Task: estimate the optB88-vdW on rev-vdW-DF2 geometries result for an ordered monolayer of the amine C6H7N (R-NH2 → RNH2*, R = phenyl) on unfunctionalized RuAl(110) (3.19 molecules per nm², 2 per cell) (remark: not checked against measurements; r2SCAN+rVV10's magnetism here may be an artefact; a ring has leant over, and binds through its carbons).
Answer: average reaction energy per adsorbate (uncoated surface and gas as reference, negative = favourable) -1.44 eV

Q: What does G0W0@ωB97X-D3(BJ)//ωB97X-D3(BJ) give for gaseous Ru(cod)(CO)3 (name: tricarbonyl(1,5-cyclooctadiene)ruthenium) (remark: not checked against measurements)?
A: The binding energy of occupied level 1 counted down from the HOMO, degenerate levels counted once is 7.5 eV, the binding energy of occupied level 2 counted down from the HOMO, degenerate levels counted once is 8.1 eV, the binding energy of occupied level 3 counted down from the HOMO, degenerate levels counted once is 9.1 eV, the binding energy of occupied level 4 counted down from the HOMO, degenerate levels counted once is 9.4 eV, the binding energy of occupied level 5 counted down from the HOMO, degenerate levels counted once is 9.7 eV and the binding energy of occupied level 6 counted down from the HOMO, degenerate levels counted once is 10.1 eV.

Q: What does a mean-field microkinetic model on rev-vdW-DF2 (worse than guessing on published processes) give for CpNiNO/AlH(CH3)2 thermal ALD of NiAl on Al-terminated NiAl(100) (doses: 10 Pa for 2 s then 100 Pa for 10 s, with 5 s purges) (remark: this model missed its lab check; growth from the precursor alone may be false; the precursor already loosens a ligand as it lands; the model has no sink for the precursor's carbon, so any that stays limits growth; saturation is unsure, as dense layers rebuild the surface; no growth of NiAl, with solid C favoured; that may be false, as this functional puts deposition too far uphill; the co-reactant alone keeps depositing its own metal; not yet steady)?
A: The net number of Al atoms deposited per unit area per cycle at 200 °C is 0.17 atoms/nm² and the net number of Ni atoms deposited per unit area per cycle at 200 °C is 0.00 atoms/nm².

Q: What does optB88-vdW//rev-vdW-DF2 give for SiH4 adsorbed on Ru(10-15) precovered with 2.4 Me-amd per nm² (1.69 nm² cell, Me-amd: N,N'-dimethylacetamidinate) (remark: the same calculation in rev-vdW-DF2 missed its lab check on clean surfaces; an adsorbed state may be short-lived; only a state on top of the layer, and a chemisorbed one may have been missed; it may split as it lands)?
A: The surface binding energy of the adsorbate, E_b (negative if bound) is -0.45 eV.

Task: estimate the HSE result for substitutional Tc on the In site (TcIn) in zinc-blende indium monophosphide (F-43m) (net spin 1 μB at charge +1 and 0 μB at charge 0).
Answer: (+/0) defect level above the top of the valence band 0.39 eV and (+/0) defect level below the bottom of the conduction band 0.95 eV

Task: estimate the HSE06-D3(BJ)//r2SCAN+rVV10 result for the reaction N-H* + ZnMe2 → N-ZnMe* + CH4 (first ligand exchange) on β-Si3N4(0001) surface with 6.0 NH2/nm² and 6.0 NH/nm² (1.50 nm² cell).
Answer: theoretical thin-slab E_g including surface states prior to reaction 4.14 eV, E_HOMO − E_vac of the slab before the reaction step -4.86 eV, slab ε_LUMO referenced to the vacuum level (before reaction) -0.73 eV, theoretical gap between the highest occupied and lowest unoccupied levels of the thin slab at the transition state (surface states included) 4.34 eV, theoretical thin-slab band gap including surface states after the reaction and removal of any gaseous product 4.13 eV and ε_HOMO of the product slab relative to the vacuum level after removal of any volatile product -4.98 eV

Q: What does r2SCAN+rVV10 give for the reaction GaCl(g) + H* → GaHCl* (insertion in a surface bond) at a surface Al atom on H-precovered AlN(0001) (H on three top atoms in four, 1.00 nm² cell) (remark: other bonds change too)?
A: The zero-point-energy correction to the energy barrier from the initial state of the path is -0.03 eV, the ΔE_ZPE of the TS with respect to the separated reactants is 0.01 eV and the zero-point energy correction to the reaction energy from the separated reactants to the product is 0.04 eV.

Task: estimate the r2SCAN+rVV10 result for the reaction Si-N + HCl → Si-Cl + H-N of one molecule with one Si-N bond in Si-rich hydrogenated amorphous silicon nitride (a-SiN:H, 13 at.% H, Si52N56H16 supercell) (at one 1.71 Å bond picked as typical, with the attacked Si bonded to 4 N, and the leaving N to 3 Si at angles of 105° and 117° to the bond, at the transition state) (remark: the glass is a bond-switching model; the attacked bond doesn't fully break).
Answer: QTAIM charge of the attacked Si center 3.08 e, QTAIM charge of the leaving N atom -2.18 e, Bader charge of the chlorine from the molecule -0.55 e and transferred-H Bader charge 0.40 e